DFT (r2SCAN) predicts that hexagonal Mo5N6 (P63/mcm) has a volume of 10.4 Å³/atom.
DFT-PBEsol gives tetragonal Cr3Th4N8 (I4/mmm) a largest atomic moment of 1.13 μB, a magnetisation of 0.00 T, a size of the spin polarisation at Fermi level of 0.00 % and a lead of parallel spins over the best other order of -57 meV per magnetic atom.
DFT (r2SCAN) predicts that trigonal Ti6Mn6Co3Ga2Si (P-3m1) has a bulk modulus of 118 GPa.
DFT (r2SCAN) predicts that monoclinic P2O5 (C2) has an electronic permittivity by r2SCAN of 2.52.
DFT (r2SCAN) gives orthorhombic CdBeO2 (Pca21) (spin polarisation off) a density of 6.30 g/cm³ and a cohesive energy of 4.72 eV/atom.
r2SCAN+rVV10 gives triclinic BeGe2P2 (P1) a density of 3.91 g/cm³, an energy above competing phases of 47 meV/atom and a cohesive energy of 4.05 eV/atom.
DFT (r2SCAN) gives orthorhombic Nb4B3C2 (Cmcm) a formation energy of -0.76 eV/atom.
DFT (r2SCAN) predicts that trigonal CaCo2N2 (P-3m1) has a volume of 11.2 Å³/atom.